First-principles data

According to GGA-PBEsol, SnZnTe2 in I4/mcm has a heat of formation of 0.08 eV atom⁻¹.